Q: What does TASK give for a V_O–N complex near the a-SiO2/β-Ga2O3(-201) interface (1.0 Å into the β-Ga2O3 from interface 1) (remark: one site in one model; shallow levels aren't counted; includes a wider rearrangement of the stack)?
A: The stable charge with the Fermi level at the CBM of β-Ga2O3 is -1 e.